DFT results

hexagonal YAl₃C₃ [P6₃/mmc, no. 194] by r2SCAN (remark: has imaginary modes; without LO-TO splitting) -> maximum zone-center phonon frequency (no LO-TO splitting) 852 cm⁻¹
monoclinic CaAu₂F₁₂ [C2, no. 5] by r²SCAN and r²SCAN+rVV10 (remark: signs depend on the cell's orientation) -> EO coefficient r63 -0.22 pm/V, EO coefficient r41 0.17 pm/V